Computed values

Compound & Space group & System & Method & Remark & Result \\
\hline
intermetallic Mg2NbPd3 & P4/mmm & (110) facet, film thickness 10.3 Å & r2SCAN & - & surface energy 1.53 J/m2 \\
bismuth indium telluride (BiInTe3) & P-1 & Va_Bi^0 defect, relative to the pure elements, supercell of 30 atoms & r²SCAN+rVV10 & doubtful: it includes the strain energy of another functional's geometry & defect formation energy 1.40 eV \\
barium calcium tin oxide (BaCaSn2O6) & Pmn21 & - & evGW@r²SCAN & - & calculated widest gap near the Fermi level 3.979 eV; calculated gap between filled and empty levels 3.979 eV \\
YIrZn & Cmcm & - & r²SCAN-L & - & calculated band gap 0.00 eV \\